DFT results

ωB97X-D3(BJ) gives gaseous MoPhCl5⁻ (doublet, anion of: pentachloro(phenyl)molybdenum) a Hirshfeld partial charge on molybdenum of 0.63 e, a Hirshfeld charge on the phenyl ligand of -0.39 e, a lowest Hirshfeld partial charge on any Cl atom of -0.31 e, a most positive Hirshfeld charge on a single Cl atom of -0.20 e, an integrated spin density on the Mo atom (Hirshfeld partitioning) of 0.84 and a Hirshfeld spin population on the phenyl ligand of 0.01.
LAK gives Mg3Au (P6_3cm, #185) (structure optimized with r2SCAN) an areal ballistic conductance for transport normal to the (0001) plane of 0.409 ×10¹⁵ S/m², an areal ballistic conductance for transport normal to the (10-10) plane of 0.467 ×10¹⁵ S/m², an areal ballistic conductance for transport normal to the (11-20) plane of 0.479 ×10¹⁵ S/m² and an areal ballistic conductance for transport normal to the (10-11) plane of 0.460 ×10¹⁵ S/m².